Calculated properties

[PBEsol] (001) B-Ta2O5 surface (space group C2/c, no. 15), 10.7 Å thick: E_surf = 1.73 J m-2